Simulation summary

- orthorhombic W<sub>2</sub>MoTa [Pmmm]: optB88-vdW density of states within about 0.2 eV of the Fermi level 0.425 states/eV per atom, mean Fermi velocity 7.471 10⁵ m/s
- Mo: PBE density 10.09 g/cm³, mean distance to the nearest neighbour 2.737 Å, lattice constant a 3.161 Å, mean distance from the Mo site to its 14 nearest neighbours 2.919 Å; vs experiment: density = 10220 kg/m³, or 10.22 g/cm³ (>99% pure), a = 3.15 Å (bcc, 298 K)